Calculated properties

Compound & Space group & Method & Remark & Mixing energy relative to TiVNi$_{2}$Si$_{4}$ and TiVNi$_{2}$Ge$_{4}$ in the I4/mmm structure [meV per atom] \\
\hline
TiVNi2Si3Ge & C2/m & DFT-LDA & doubtful: it includes the strain energy of another functional's geometry & 15.94 \\